Na2PuSn3Se6 (space group C2/m, no. 12) by r2SCAN+rVV10 -> ΔHf -0.98 eV/atom
Ag7Au3Zn (space group P3m1, no. 156) by DFT (r2SCAN) -> ΔHf 0.00 eV/atom
Pd4Zn3Al (space group I4/mmm) by DFT (r2SCAN) -> ΔHf -0.67 eV/atom
CsCeAuTe3 (space group Cmcm) by r2SCAN+rVV10 -> ΔHf -1.15 eV/atom
Ta3Rh2Pt3 (space group Immm, no. 71) by DFT (r2SCAN) -> ΔHf -0.67 eV/atom
Ba5Bi3O (space group I4/mcm, no. 140) by r2SCAN+rVV10 -> ΔHf -1.59 eV/atom
Cs2Y2ZrS6 (space group C2/m, no. 12) by r2SCAN+rVV10 -> ΔHf -2.10 eV/atom
CaAgGa4 (space group Cmcm) by DFT (r2SCAN) -> ΔHf -0.26 eV/atom